| Formula | Symmetry | System | Method | Remark | Result |
|---|---|---|---|---|---|
| NbS2 (niobium disulfide) | R-3m | isolated sheet, layer number N = 1 | GGA-PBEsol | - | work function 5.36 eV |
| Cs2GeCl6 | Fm-3m | (111) surface, 5.7 Å film | LDA | - | surface energy 0.13 J/m² |
| TaNbC2 | P4/mmm | neutral N in an interstitial position, periodic cell with 32 atoms | LDA | - | density of states within about 0.4 eV of the Fermi level 0.303 states/eV per atom |
| CaZnPI | R3m | neutral Zn monovacancy, vs. pure elements, 28 atoms/cell | r2SCAN+D4 | doubtful: it includes the strain energy of another functional's geometry | defect formation energy 3.02 eV |
| MoSSe | P-6m2 | P-for-S substitution, 25% P substitution | r2SCAN+D3(BJ) | doubtful: the k-mesh, or the interpolation on it, may be too coarse | mean distance from the doped site to its 3 nearest neighbours 2.414 Å |
| rhombohedral perovskite lanthanum chromite | - | Ga-for-Cr substitution, substituted fraction x = 1/8 | LDA | doubtful: it includes the strain energy of another functional's geometry | substitution energy 0.75 eV |
| Ni2Au3Al3 (110) surface | P4mm | 6.9 Å thick | GGA-PBEsol | - | surface energy 1.08 J/m² |
| Bi2OS2 | P4/nmm | isolated sheet, layer number N = 1 | PBE+D3(BJ) | - | ionization potential 5.02 eV |
| ScAlN2 | C2/m | - | GGA-PBE | - | volume 10.0 Å³ per atom |
| TeSeO6 | C2 | - | HSE06@PBE | - | calculated band gap 3.94 eV |
| Hf2ZrS6 | C2/m | isolated sheet, layer number N = 1 | PBE+D3(BJ) | - | calculated band gap 1.14 eV |
| Zr8CN7 | P-1 | O substituting for N (site 2 of 4), 1 in 14 | GGA-PBE | - | lattice constant a 3.265 Å; lattice constant b 5.650 Å; lattice constant c 10.80 Å; mean distance from the doped site to its 6 nearest neighbours 2.373 Å; change in volume per atom 0.098 % |
| ZrTiSi2 (010) surface | P21/m | 7.4 Å thick | PW91 | - | density of states within about 0.2 eV of the Fermi level 0.601 states/eV per atom |
| zinc-blende indium phosphide | - | Sn-for-In substitution, substituted fraction x = 1/16 | r²SCAN | doubtful | substitution energy 1.57 eV |
| Rb3Cr2Cl9 | P63/mmc | neutral Cr interstitial, 28-atom cell | GGA-PBEsol | - | largest shift of a host atom 0.224 Å |
| chalcopyrite zinc germanium arsenide | I-42d | neutral Ge monovacancy, periodic cell with 32 atoms | GGA-PBE | - | mean outward shift of the defect site's first shell of neighbours -0.240 Å; largest shift of a host atom 0.240 Å |
| calcite-type nickel carbonate | - | neutral H in an interstitial position, periodic cell with 40 atoms | GGA-PBEsol | - | largest shift of a host atom 0.207 Å |
| marcasite LiO2 | Pnnm | (001) surface, 6.6 Å film | GGA-PBEsol | doubtful: it includes the strain energy of another functional's geometry | surface energy 0.45 J/m² |
| HfWO5 | Pm | neutral interstitial W, periodic cell with 28 atoms | GGA-PBEsol | - | density of states within about 0.4 eV of the Fermi level 0.299 states/eV per atom |
| IrPdGe2 | Pmc21 | (010) surface, 6.2 Å film | r²SCAN | - | surface energy 1.61 J/m² |
| Sc2Ge2SeS4 | P3m1 | - | LDA (VWN) | - | mean electron mass 0.32 electron masses |
| MgZnSe2 | P3m1 | - | revPBE+D3 | - | mean electron mass 0.14 electron masses |
| vacancy-ordered double perovskite cesium hexachlorostannate | - | neutral Sn monovacancy, vs. pure elements, 36 atoms/cell | GGA-PBEsol | doubtful: it includes the strain energy of another functional's geometry | defect formation energy 6.79 eV |
| InGaSb2 | P3m1 | - | GGA-PBE | - | energy of formation -0.11 eV per atom |